Calculated properties

compound  case  method  remark  result
gaseous CHF3  10 Pa partial pressure, N₂ buffer gas at 100 Pa  unimolecular rate theory on ωB97M(2)//PBE0-D3(BJ)  the same calculation in ωB97M-V missed its lab check on main-group rates  log10 of the total one-step unimolecular decomposition rate in s⁻¹ (100 °C) -28.7; log10 of the total one-step unimolecular decomposition rate in s⁻¹ (200 °C) -19.9; log10 of the total one-step unimolecular decomposition rate in s⁻¹ (300 °C) -14.2; log10 of the total one-step unimolecular decomposition rate in s⁻¹ (400 °C) -10.3
gaseous Al(CH3CH(CH2)CH3)Cl2  10 Pa partial pressure, N₂ buffer gas at 100 Pa  unimolecular rate theory on ωB97M-V//PBE0-D3(BJ)  this method missed its lab check on main-group rates  log10 of the total one-step unimolecular decomposition rate in s⁻¹ (100 °C) -4.9; log10 of the total one-step unimolecular decomposition rate in s⁻¹ (200 °C) -1.2; log10 of the total one-step unimolecular decomposition rate in s⁻¹ (300 °C) 1.2; log10 of the total one-step unimolecular decomposition rate in s⁻¹ (400 °C) 2.9; temperature at which the total one-step unimolecular decomposition rate reaches 0.01 s⁻¹ 175 °C
gaseous SiH3N(CH3)2  10 Pa partial pressure, N₂ buffer gas at 100 Pa  unimolecular rate theory on ωB97M-V//PBE0-D3(BJ)  this method missed its lab check on main-group rates  log10 of the total one-step unimolecular decomposition rate in s⁻¹ (100 °C) -22.4; log10 of the total one-step unimolecular decomposition rate in s⁻¹ (200 °C) -14.8; log10 of the total one-step unimolecular decomposition rate in s⁻¹ (300 °C) -9.8; log10 of the total one-step unimolecular decomposition rate in s⁻¹ (400 °C) -6.3; temperature at which the total one-step unimolecular decomposition rate reaches 0.01 s⁻¹ 575 °C
gaseous Zn(C2H5)(acac)  10 Pa in 100 Pa of N2, acac: acetylacetonate  unimolecular rate theory on CCSD(T)//PBE0-D3(BJ)  the same calculation in ωB97M-V missed its lab check on main-group rates  log10 of the total one-step unimolecular decomposition rate in s⁻¹ (100 °C) -15.5; log10 of the total one-step unimolecular decomposition rate in s⁻¹ (200 °C) -9.5; log10 of the total one-step unimolecular decomposition rate in s⁻¹ (300 °C) -5.6; log10 of the total one-step unimolecular decomposition rate in s⁻¹ (400 °C) -2.8; temperature at which the total one-step unimolecular decomposition rate reaches 0.01 s⁻¹ 430 °C
gaseous SiH2(CH3)2  10 Pa partial pressure, N₂ buffer gas at 100 Pa  unimolecular rate theory on r2SCAN-D4//PBE0-D3(BJ)  the same calculation in ωB97M-V missed its lab check on main-group rates; faster routes may be missing  log10 of the total one-step unimolecular decomposition rate in s⁻¹ (100 °C) -23.2; log10 of the total one-step unimolecular decomposition rate in s⁻¹ (200 °C) -15.4; log10 of the total one-step unimolecular decomposition rate in s⁻¹ (300 °C) -10.4; log10 of the total one-step unimolecular decomposition rate in s⁻¹ (400 °C) -6.8; temperature at which the total one-step unimolecular decomposition rate reaches 0.01 s⁻¹ 590 °C
gaseous Al(CH3CH(CH3)O)Cl2  10 Pa partial pressure, N₂ buffer gas at 100 Pa  unimolecular rate theory on PBE0-D3(BJ)  the same calculation in ωB97M-V missed its lab check on main-group rates  log10 of the total one-step unimolecular decomposition rate in s⁻¹ (100 °C) -5.5; log10 of the total one-step unimolecular decomposition rate in s⁻¹ (200 °C) -0.6; log10 of the total one-step unimolecular decomposition rate in s⁻¹ (300 °C) 2.1; log10 of the total one-step unimolecular decomposition rate in s⁻¹ (400 °C) 3.8; temperature at which the total one-step unimolecular decomposition rate reaches 0.01 s⁻¹ 165 °C
gaseous Al(CH3CH(CH2)CH3)2F  10 Pa partial pressure, N₂ buffer gas at 100 Pa  unimolecular rate theory on ωB97M-V//PBE0-D3(BJ)  this method missed its lab check on main-group rates  log10 of the total one-step unimolecular decomposition rate in s⁻¹ (100 °C) -4.2; log10 of the total one-step unimolecular decomposition rate in s⁻¹ (200 °C) -0.6; log10 of the total one-step unimolecular decomposition rate in s⁻¹ (300 °C) 1.8; log10 of the total one-step unimolecular decomposition rate in s⁻¹ (400 °C) 3.5; temperature at which the total one-step unimolecular decomposition rate reaches 0.01 s⁻¹ 155 °C
gaseous Al(CH3CH(CH2)CH3)2(dmap)  10 Pa in 100 Pa of N2, dmap: 1-dimethylamino-2-propoxide  unimolecular rate theory on r2SCAN-D4//PBE0-D3(BJ)  the same calculation in ωB97M-V missed its lab check on main-group rates  log10 of the total one-step unimolecular decomposition rate in s⁻¹ (100 °C) -9.2; log10 of the total one-step unimolecular decomposition rate in s⁻¹ (200 °C) -4.5; log10 of the total one-step unimolecular decomposition rate in s⁻¹ (300 °C) -1.4; log10 of the total one-step unimolecular decomposition rate in s⁻¹ (400 °C) 0.8; temperature at which the total one-step unimolecular decomposition rate reaches 0.01 s⁻¹ 275 °C
gaseous SiH3OH  10 Pa in 100 Pa of N2  unimolecular rate theory on PBE0-D3(BJ)  the same calculation in ωB97M-V missed its lab check on main-group rates  log10 of the total one-step unimolecular decomposition rate in s⁻¹ (100 °C) -22.6; log10 of the total one-step unimolecular decomposition rate in s⁻¹ (200 °C) -15.0; log10 of the total one-step unimolecular decomposition rate in s⁻¹ (300 °C) -10.1; log10 of the total one-step unimolecular decomposition rate in s⁻¹ (400 °C) -6.6; temperature at which the total one-step unimolecular decomposition rate reaches 0.01 s⁻¹ 610 °C
gaseous Hf(CH3O)(MeCp)2(CH3)  10 Pa partial pressure, N₂ buffer gas at 100 Pa  unimolecular rate theory on r2SCAN-D4//PBE0-D3(BJ)  the same calculation in ωB97M-V missed its lab check on main-group rates  log10 of the total one-step unimolecular decomposition rate in s⁻¹ (100 °C) -8.3; log10 of the total one-step unimolecular decomposition rate in s⁻¹ (200 °C) -4.0; log10 of the total one-step unimolecular decomposition rate in s⁻¹ (300 °C) -1.2; log10 of the total one-step unimolecular decomposition rate in s⁻¹ (400 °C) 0.8; temperature at which the total one-step unimolecular decomposition rate reaches 0.01 s⁻¹ 265 °C
gaseous Al(CH3CH(CH3)O)(CH3)2  10 Pa in 100 Pa of N2  unimolecular rate theory on ωB97M-V//PBE0-D3(BJ)  this method missed its lab check on main-group rates  log10 of the total one-step unimolecular decomposition rate in s⁻¹ (100 °C) -7.4; log10 of the total one-step unimolecular decomposition rate in s⁻¹ (200 °C) -2.2; log10 of the total one-step unimolecular decomposition rate in s⁻¹ (300 °C) 0.6; log10 of the total one-step unimolecular decomposition rate in s⁻¹ (400 °C) 2.5; temperature at which the total one-step unimolecular decomposition rate reaches 0.01 s⁻¹ 205 °C
gaseous Al(CH3O)I2  10 Pa partial pressure, N₂ buffer gas at 100 Pa  unimolecular rate theory on CCSD(T)//PBE0-D3(BJ)  the same calculation in ωB97M-V missed its lab check on main-group rates  log10 of the total one-step unimolecular decomposition rate in s⁻¹ (100 °C) -13.7; log10 of the total one-step unimolecular decomposition rate in s⁻¹ (200 °C) -8.0; log10 of the total one-step unimolecular decomposition rate in s⁻¹ (300 °C) -4.3; log10 of the total one-step unimolecular decomposition rate in s⁻¹ (400 °C) -1.7; temperature at which the total one-step unimolecular decomposition rate reaches 0.01 s⁻¹ 385 °C
gaseous SiH3Br  10 Pa in 100 Pa of N2  unimolecular rate theory on PBE0-D3(BJ)  the same calculation in ωB97M-V missed its lab check on main-group rates  log10 of the total one-step unimolecular decomposition rate in s⁻¹ (100 °C) -21.4; log10 of the total one-step unimolecular decomposition rate in s⁻¹ (200 °C) -14.3; log10 of the total one-step unimolecular decomposition rate in s⁻¹ (300 °C) -9.7; log10 of the total one-step unimolecular decomposition rate in s⁻¹ (400 °C) -6.5; temperature at which the total one-step unimolecular decomposition rate reaches 0.01 s⁻¹ 630 °C
gaseous Al(dmap)Cl2  10 Pa in 100 Pa of N2, dmap: 1-dimethylamino-2-propoxide  unimolecular rate theory on r2SCAN-D4//PBE0-D3(BJ)  the same calculation in ωB97M-V missed its lab check on main-group rates  log10 of the total one-step unimolecular decomposition rate in s⁻¹ (100 °C) -19.8; log10 of the total one-step unimolecular decomposition rate in s⁻¹ (200 °C) -11.6; log10 of the total one-step unimolecular decomposition rate in s⁻¹ (300 °C) -6.1; log10 of the total one-step unimolecular decomposition rate in s⁻¹ (400 °C) -2.3; temperature at which the total one-step unimolecular decomposition rate reaches 0.01 s⁻¹ 410 °C